UO3 (P212121) was studied in HISS, where its calculated largest gap near EF equals 4.604 eV and its calculated ε(lowest unoccupied) − ε(highest occupied) equals 4.604 eV. In experiments on UO3 (phase not stated), the band gap is 2.3 eV.
Within TASK, a vanadium dopant on a Si site in Si2CN4 (#7) (1/8 substitution) (remark: doubtful) is found to have a calculated largest gap near EF of 1.744 eV.
Within HSE, ordered chalcopyrite ZnSnP2 is found to have a calculated largest gap near EF of 1.726 eV and a calculated ε(lowest unoccupied) − ε(highest occupied) of 1.726 eV. Measurements on it find a band gap of 1.66 eV (298 K, direct).
Within r²SCAN, W substituting for In in In2Si2O7 (Fd-3m) (1 in 8) (remark: doubtful: the moment doesn't fit the electron count, so bands are partly filled on this k-mesh) is found to have a calculated largest gap near EF of 2.058 eV and a calculated ε(lowest unoccupied) − ε(highest occupied) of 0.000 eV.
Within HSE, rhombohedral Bi2Se3 (#166) is found to have a calculated largest gap near EF of 0.821 eV and a calculated ε(lowest unoccupied) − ε(highest occupied) of 0.821 eV. In the lab, Bi2Se3 (R-3m) shows a band gap of 0.3 eV (298 K).
Y3MnAlPS6 (#1) (small pair separation) was studied in HSE12 (remark: not the ground state), where its calculated largest gap near EF equals 0.712 eV, its calculated ε(lowest unoccupied) − ε(highest occupied) equals 0.473 eV, its net μ_spin per cell equals 8 μB and its largest local magnetic moment (spin contribution) equals 4.153 μB.
Within HLE17, a neutral Ga-site vacancy (V_{Ga}) (site 5 of 5) in In2Ga5P2As5 (#8) (42 atoms per supercell) is found to have a calculated largest gap near EF of 0.591 eV and a calculated ε(lowest unoccupied) − ε(highest occupied) of 0.000 eV.
Within HSE, a Cl dopant on a Cu site (Cl_{Cu}) in CuBC4N4 (#215) (1/4 substitution) (remark: doubtful) is found to have a calculated largest gap near EF of 3.622 eV and a calculated ε(lowest unoccupied) − ε(highest occupied) of 3.622 eV.
Sb substituting for Cd in Mg2CdZnTe4 (I-42m) (1 in 4) was studied in revTPSS (remark: doubtful: the k-mesh, or the interpolation on it, may be too coarse), where its calculated largest gap near EF equals 0.458 eV.
wurtzite MgTe (#186) was studied in OFR2, where its calculated largest gap near EF equals 2.749 eV and its calculated ε(lowest unoccupied) − ε(highest occupied) equals 2.749 eV. Measurements on it find a band gap of 3.49 eV (β, wurtzite, direct).
ordered YSc1.5In0.5N3 (#5) was studied in HSE, where its calculated largest gap near EF equals 1.785 eV and its calculated ε(lowest unoccupied) − ε(highest occupied) equals 1.785 eV.
Within HSE06+D3(BJ), a neutral Se vacancy (site 7 of 10) in Zr2TiSn2Se10 (P3m1) (45-atom cell) is found to have a calculated largest gap near EF of 0.748 eV and a calculated ε(lowest unoccupied) − ε(highest occupied) of 0.748 eV.
Within HSE, a neutral Mg interstitial (Mg_{i}) in MgZn5SeTe5 (#156) (36 atoms per supercell) is found to have a calculated largest gap near EF of 1.220 eV and a calculated ε(lowest unoccupied) − ε(highest occupied) of 1.220 eV.
ThPbI6 (#163) was studied in HSE, where its calculated largest gap near EF equals 3.029 eV and its calculated ε(lowest unoccupied) − ε(highest occupied) equals 3.029 eV.
A neutral Na-site vacancy (V_{Na}) (site 1 of 2) in Na2CdGeSe4 (#82) (32 atoms per supercell) was studied in GGA-PBEsol, where its calculated largest gap near EF equals 1.506 eV and its calculated ε(lowest unoccupied) − ε(highest occupied) equals 0.000 eV.
Within HSE, a Zn dopant on a Li site (Zn_{Li}) in LiBaOH (#129) (1/8 substitution) is found to have a calculated largest gap near EF of 2.646 eV, a calculated ε(lowest unoccupied) − ε(highest occupied) of 0.041 eV, a net μ_spin per cell of 0.999 μB and a largest local magnetic moment (spin contribution) of 0.227 μB.